DFT results

With SevenNet-0 (machine-learned potential), we obtain for a neutral Ga vacancy defect (next to 4 P) in InGa<sub>3</sub>P<sub>3</sub>Sb (space group Pm) (32-site supercell, all Δμ = 0 relative to the elemental phases) a defect formation energy of 2.51 eV.

Calculations on a neutral La vacancy (site 2 of 2) in cubic La2O3 (space group Ia-3) (40-atom cell, La-rich) with SevenNet-l3i5 (machine-learned potential) yield a defect formation energy of 11.99 eV.

With r²SCAN+SOC, we obtain for a neutral Ti-on-vanadium antisite (site 1 of 2) in TiV<sub>5</sub>Sb<sub>2</sub> (space group P-4m2) (32-site supercell, all Δμ = 0 relative to the elemental phases) (remark: doubtful: it includes the strain energy of another functional's geometry) a defect formation energy of -0.06 eV.

With WC, we obtain for a neutral As self-interstitial in ZnAs<sub>2</sub> (space group I4<sub>1</sub>22) (arsenic-rich, 24 atoms/cell) a defect formation energy of 1.81 eV.

With PET-OMAD-S (machine-learned potential), we obtain for a neutral Pt vacancy in Ru3PtPd2Si3 (space group Pm) (36-atom cell, from the pure elements) a defect formation energy of 1.37 eV.

With r²SCAN+D3(BJ)-ATM, we obtain for a neutral Ga vacancy defect (site 1 of 2) in Mg<sub>3</sub>Ga<sub>2</sub>Si<sub>3</sub>N<sub>8</sub> (space group P-4) (32-site supercell, all Δμ = 0 relative to the elemental phases) (remark: doubtful: it includes the strain energy of another functional's geometry) a defect formation energy of 7.76 eV.

Calculations on a neutral Zn-on-Mg antisite in SrMg<sub>2</sub>Zn<sub>9</sub> (space group C2/m) (36-site supercell, all Δμ = 0 relative to the elemental phases) with r2SCAN yield a defect formation energy of 0.75 eV.

Calculations on a neutral Ru self-interstitial in SrCoRuGe<sub>2</sub> (space group I-4m2) (25-site supercell, all Δμ = 0 relative to the elemental phases) with MACE-MPA-0 (machine-learned potential) yield a defect formation energy of 2.16 eV.

Calculations on a neutral Au-on-Zn antisite in Mg<sub>2</sub>Sc<sub>2</sub>Au<sub>2</sub>AgZn (space group P-4m2) (32-site supercell, all Δμ = 0 relative to the elemental phases) with PET-MAD-S 1.6 (machine-learned potential) yield a defect formation energy of -0.81 eV.

With PET-OMat-S (machine-learned potential), we obtain for a neutral Ti-on-Mg antisite (site 2 of 2) in Mg<sub>7</sub>TiH<sub>16</sub> (space group Fm-3m) (24-site supercell, all Δμ = 0 relative to the elemental phases) a defect formation energy of -0.99 eV.

Calculations on a neutral Sb vacancy (next to 1 Hf, 2 Mo and 3 Sb) in HfMoSb4 (space group Cm) (48-atom cell, from the pure elements) with optB88-vdW (remark: doubtful: it includes the strain energy of another functional's geometry) yield a defect formation energy of 1.43 eV.

Calculations on a neutral Sc vacancy (site 2 of 2) in YScN2 (space group Pmmm) (24-atom cell, from the pure elements) with LDA (remark: doubtful: it includes the strain energy of another functional's geometry) yield a defect formation energy of 10.37 eV.